ordered Zn0.6Hg0.4Se in R3m
functional: DFT-r2SCAN
density: 6.500 g/cc
avg. NN distance r_NN: 2.508 Å
cell length a: 4.134 Å
unit-cell edge length c: 51.38 Å
⟨d⟩ from the Zn site to its 4 NNs: 2.489 Å

Al2PAs in R3m, -2.4% biaxial strain in the (10-10) plane
functional: DFT-HSE06
calculated direct band gap: 2.807 eV
energy difference ΔE with respect to the unstrained lattice: 13.65 meV/atom
average in-plane normal stress (+ tensile, − compressive): -4.260 GPa

C4H4TlI3N2 in P-1, -1.5% uniaxial strain along [010]
functional: r2SCAN+D3(BJ)
remark: doubtful
average electron effective mass: 1.76 m_e

Ag3SiTe4 in I-42m
functional: PET-OMat-S (machine-learned potential)
minimum optical phonon frequency ω_min at the Γ point (imaginary modes negative): 31.87 cm^-1

CdRhTe in F-43m
functional: DFT-PBEsol
atomic volume: 21.0 Å3/atom

Ni3In2Bi in P6/mmm, +0.75% biaxial strain in the (0001) plane
functional: OFR2
density of electronic states g(E) within roughly 0.2 eV on either side of the Fermi level: 0.717 states/eV per atom
energy difference ΔE with respect to the unstrained lattice: 1.372 meV/atom
average in-plane normal stress (+ tensile, − compressive): 1.641 GPa

TiSn3S7Se in R3m
functional: DFT-r2SCAN
ΔH_f: -0.69 eV/atom

BaGa2In2O7 in R32
functional: DFT-HSE06
remark: doubtful
hole conductivity effective mass (directional harmonic mean): 6.451 m_e